KCd(CO₃)F [P6̄] by r²SCAN → density 3.78 g/cm³, cohesive energy 4.64 eV/atom
La₂Cd₁₇ [R3̄m] by r²SCAN → density 8.39 g/cm³, energy above competing phases 7 meV/atom, cohesive energy 1.60 eV/atom, states at Fermi level 0.28 per eV per atom
LiTi₃In₂ [P2/m] by r²SCAN → density 5.68 g/cm³, cohesive energy 3.61 eV/atom, states at Fermi level 0.775 per eV per atom
ordered SnSe₀.₅S₀.₅ [Pmc2₁] by rev-vdW-DF2 → density 5.55 g/cm³, energy above competing phases 6 meV/atom
Ba₂BiSb₂ [C2/m] by r²SCAN+rVV10 → density 6.51 g/cm³, energy above competing phases -8 meV/atom, cohesive energy 3.55 eV/atom, states at Fermi level 0.18 per eV per atom
Cs2SiAs2 [Ibam] by r²SCAN+rVV10 → density 4.22 g/cm³, energy above competing phases -111 meV/atom, cohesive energy 3.12 eV/atom
TiWB₂ [Pmma] by r²SCAN → density 10.24 g/cm³, energy above competing phases 47 meV/atom, cohesive energy 7.05 eV/atom, states at Fermi level 0.17 per eV per atom
CaPt [Cmcm] by r²SCAN → density 8.57 g/cm³, cohesive energy 4.82 eV/atom, states at Fermi level 0.13 per eV per atom
ErRu2P2 [I4/mmm] by r²SCAN → density 9.37 g/cm³, energy above competing phases -22 meV/atom, states at Fermi level 0.35 per eV per atom
NaGe₃P₃ [Pmc2₁] by r²SCAN+rVV10 → density 3.56 g/cm³, energy above competing phases -21 meV/atom, cohesive energy 3.64 eV/atom
YSc₂Te₃ [P6₃/mmc] by r²SCAN → density 5.79 g/cm³, cohesive energy 4.50 eV/atom, states at Fermi level 0.629 per eV per atom
KS₂Cl₇ [P1̄] by r²SCAN → density 2.06 g/cm³, energy above competing phases 45 meV/atom, cohesive energy 2.20 eV/atom
NbO₂ [Pbcn] by GGA-PBEsol → density 5.95 g/cm³, states at Fermi level 0.49 per eV per atom; vs experimental value: NbO2 (I41/a): density 5.9 g/cm³ (X-ray)
orthorhombic InS [Pnnm] by r²SCAN+rVV10 → density 5.15 g/cm³, energy above competing phases -35 meV/atom, cohesive energy 3.57 eV/atom; vs experimental value: density 5.18 g/cm³
Zr2N2ICl [C2/m] by r²SCAN+rVV10 → density 5.34 g/cm³, energy above competing phases -7 meV/atom, cohesive energy 5.99 eV/atom
KBe₄SiAs₂ [P4/mmm] by r²SCAN → density 3.13 g/cm³, energy above competing phases 69 meV/atom, cohesive energy 3.52 eV/atom, states at Fermi level 0.19 per eV per atom
Bi₂SiO₅ [Cmcm] by r²SCAN → density 7.93 g/cm³, energy above competing phases 15 meV/atom, cohesive energy 4.91 eV/atom
AgAu5 [P4/mmm] by r²SCAN → density 17.29 g/cm³, energy above competing phases 14 meV/atom, cohesive energy 3.36 eV/atom, states at Fermi level 0.27 per eV per atom
LiMgB [F-43m] by GGA-PBEsol → density 1.59 g/cm³, states at Fermi level 0.61 per eV per atom
BaHfF₆ [R3̄] by r²SCAN → density 6.02 g/cm³, energy above competing phases 29 meV/atom, cohesive energy 5.87 eV/atom
Ti₂Ga₃ [P4/m] by r²SCAN+rVV10 → density 6.61 g/cm³, energy above competing phases -6 meV/atom, cohesive energy 4.31 eV/atom, states at Fermi level 0.51 per eV per atom
Ca₂Yb₂Sb₂Te [P2₁2₁2₁] by r²SCAN+rVV10 → density 6.47 g/cm³, energy above competing phases 23 meV/atom, cohesive energy 3.83 eV/atom
Rb2TlGe3F9 [P3c1] by r²SCAN → density 4.19 g/cm³, energy above competing phases 89 meV/atom, cohesive energy 3.99 eV/atom
LiIrO₃ [Pmma] by r²SCAN → density 7.97 g/cm³, cohesive energy 4.69 eV/atom, states at Fermi level 0.29 per eV per atom
TiCrH3 [P4/nmm] by r²SCAN → density 4.45 g/cm³, energy above competing phases 39 meV/atom, cohesive energy 3.33 eV/atom, states at Fermi level 0.24 per eV per atom
NaMg₄(AsO₄)₃ [I4̄2d] by r²SCAN → density 4.01 g/cm³, energy above competing phases -25 meV/atom, cohesive energy 4.75 eV/atom
KDyTi₂O₆ [Pmc2₁] by r²SCAN → density 5.66 g/cm³, energy above competing phases 7 meV/atom
Hg₃Ga [Pm3̄m] by r²SCAN → density 11.61 g/cm³, states at Fermi level 0.285 per eV per atom
NaBiF4 [P4/mmm] by GGA-PBE → density 5.72 g/cm³, energy above competing phases -41 meV/atom, cohesive energy 3.93 eV/atom
TlAuCl₄ [C2/c] by optB86b-vdW → density 5.46 g/cm³, energy above competing phases -62 meV/atom
CaCuAl [P6̄m2] by r²SCAN → density 3.39 g/cm³, cohesive energy 3.38 eV/atom, states at Fermi level 0.567 per eV per atom
K₁₂Ti₂SiS₁₂ [P4̄2₁c] by DFT-LDA → density 2.22 g/cm³